Simulation summary

With GGA-PBE, we obtain for GaAlN2 (space group P3m1) (+1.5% biaxial strain in the (11-20) plane) an orientationally averaged effective hole mass (harmonic average) of 0.571 m₀, an E_strained − E_unstrained of 5.837 meV atom⁻¹ and a mean in-plane normal stress in the tension-positive convention of 5.636 GPa.
With revPBE, we obtain for TiIrSi2 (space group Pmmm) a N(E) within ~0.2 eV of EF of 0.535 states/eV per atom and a mean Fermi velocity ⟨vF⟩ of 4.359 10⁵ m/s.
Calculations on ordered Cd0.5Zn0.5O (space group P-4m2) with MACE-MPA-0 (machine-learned potential) yield a mean atomic volume of 14.5 Å^3/atom.
Calculations on ordered Sc0.6In0.4N (space group I4/mmm) with HSE06+D3(BJ)-ATM yield a theoretical direct band gap of 1.447 eV.
With r²SCAN, we obtain for FeCo (space group R-3m) (remark: doubtful: it includes the strain energy of another functional's geometry) a formation energy per atom of 0.19 eV per atom.
With GGA-PBE, we obtain for Ga2Mn2Ge (space group P-4c2) an a of 5.877 Å and a cell length c of 8.753 Å.
With PBE+D3(BJ), we obtain for Nb3WS7Se (space group P3m1) (under an applied pressure of 6 GPa) a volumetric strain of -8.341 %.
Calculations on Fe3VN (space group Pm-3m) with optB88-vdW (remark: doubtful: it includes the strain energy of another functional's geometry) yield a formation energy per atom of -0.21 eV per atom.
Calculations on In2Zn2S5 (space group P-3m1) with PBE+D3(BJ) yield a formation energy per atom of -0.61 eV per atom.
With HSE, we obtain for BaIn2 (space group P4/nmm) (-4.5% uniaxial strain along [110]) a theoretical band gap of 0.00 eV.
With SevenNet-0+D3(BJ) (machine-learned potential), we obtain for ordered InSe0.75S0.25 (space group P3m1) a mean atomic volume of 28.9 Å^3/atom.
With GW (G0W0@PBE), we obtain for ZnBeO2 (space group P3m1) ((0001) plane strained biaxially by -1.5%) a theoretical direct band gap of 3.970 eV.
Calculations on Sn2PbSrO6 (space group P4/mmm) with r²SCAN yield a theoretical direct band gap of 2.535 eV.
With r²SCAN+D3(BJ), we obtain for Pt4SSe4Te3 (space group Cm) (+3.6% biaxial strain in the (001) plane) a maximum first-shell bond length around platinum of 2.686 Å.
With GW (G0W0@PBE), we obtain for PbMg5S3Se3 (space group Cm) a theoretical band gap of 3.24 eV.
Calculations on Ge2SbAsTe5 (space group P3m1) with HSE (remark: doubtful: the step to a band edge, which was taken from another method's bands, may not hold here) yield a theoretical band gap of 0.31 eV.